Q: What does HISS give for CdZnS2 in No. 8?
A: The theoretical maximum gap around the Fermi energy is 3.036 eV and the theoretical highest occupied to lowest unoccupied eigenvalue gap is 3.036 eV.

Q: What does BEEF-vdW give for a 2D sheet of AlBiSe?
A: The theoretical maximum gap around the Fermi energy is 1.189 eV and the theoretical highest occupied to lowest unoccupied eigenvalue gap is 1.189 eV.

Task: estimate the HSE06 result for a neutral Sb vacancy (site 3 of 3) in a sheet of BiSbSeTe2 (30-atom cell).
Answer: theoretical maximum gap around the Fermi energy 1.109 eV and theoretical highest occupied to lowest unoccupied eigenvalue gap 0.000 eV

Q: What does HSE06 give for As substituting for Se (site 1 of 2) in MgCd7Se3Te5 in No. 8 (1 of 6 replaced)?
A: The theoretical maximum gap around the Fermi energy is 1.306 eV and the theoretical highest occupied to lowest unoccupied eigenvalue gap is 0.000 eV.

Task: estimate the MS1 result for Sb substituting for Se (site 1 of 2) in La5AgSe8 in I-4 (1 in 16).
Answer: theoretical maximum gap around the Fermi energy 0.941 eV and theoretical highest occupied to lowest unoccupied eigenvalue gap 0.000 eV

Task: estimate the r2SCAN+D3(BJ) result for a neutral O interstitial in RbZn4P3 in No. 166 (32-atom supercell).
Answer: theoretical maximum gap around the Fermi energy 0.797 eV and theoretical highest occupied to lowest unoccupied eigenvalue gap 0.797 eV

Task: estimate the r2SCAN result for a neutral Cd monovacancy (site 1 of 3) in Cd3Zn4O7 in No. 8 (28-atom supercell).
Answer: theoretical maximum gap around the Fermi energy 0.521 eV and theoretical highest occupied to lowest unoccupied eigenvalue gap 0.000 eV

Q: What does HSE12 give for a neutral Li-on-Ca antisite defect in LiCa2NSe in No. 123 (40-atom supercell) (remark: doubtful: the run may have ended in a false, metastable or unconverged electronic or spin state)?
A: The theoretical maximum gap around the Fermi energy is 2.121 eV, the M_tot per cell is 0.500 μ_B and the highest spin magnetic moment among all atomic sites is 0.115 μ_B.